1. wet-etch step in which aqueous HCl breaks the Si-H bond of Si(OSiH3)3-H (cluster model for native oxide on silicon), microsolvated by 3 additional H2O, c(preassociated etchant) = 1 mol/L, direct path without an adduct: r2SCAN-D4/SMD//B3LYP-D4 (remark: this method missed its lab check; the change with temperature is unreliable) log10 of the per-bond transition state theory rate in s⁻¹ at 80 °C with 1 M preformed etchant complex -6.7
2. H2SO4-mediated Si–N bond cleavage in the Si(OH)3-NHSiH3 cluster model of SiN_x in water, microsolvated by 3 additional H2O, c(preassociated etchant) = 1 mol/L, associative path: r2SCAN-D4/SMD//B3LYP-D4 (remark: this method missed its lab check; the change with temperature is unreliable; ωB97M-V's Si-N barriers are far below those from measured etch rates) log10 of the per-bond transition state theory rate in s⁻¹ at 80 °C with 1 M preformed etchant complex 7.3, log10 of the per-bond transition state theory rate in s⁻¹ at 160 °C with 1 M preformed etchant complex 6.3
3. the aqueous cleavage of the Si-O bond of Si(OSiH3)(OH)2-OSiH3 (a cluster model of SiO2) by H3PO4 with H3O⁺, 3 further explicit waters, etchant at 1 mol/L, its parts already together, associative path: r2SCAN-D4/SMD//B3LYP-D4 (remark: this method missed its lab check; the change with temperature is unreliable) log10 of the per-bond transition state theory rate in s⁻¹ at 80 °C with 1 M preformed etchant complex 1.7, log10 of the per-bond transition state theory rate in s⁻¹ at 160 °C with 1 M preformed etchant complex 1.8
4. Si–N bond cleavage by HF together with H3O⁺ in the silicon nitride cluster model Si(NH2)3-NH2 in aqueous solution, microsolvated by 3 additional H2O, c(preassociated etchant) = 1 mol/L, associative path: r2SCAN-D4/SMD//B3LYP-D4 (remark: this method missed its lab check; the change with temperature is unreliable; ωB97M-V's Si-N barriers are far below those from measured etch rates) log10 of the per-bond transition state theory rate in s⁻¹ at 80 °C with 1 M preformed etchant complex 8.0